Computed values

When antifluorite magnesium methanide is calculated with DD-r2SCANH, the calculated Eg (direct) is 2.604 eV.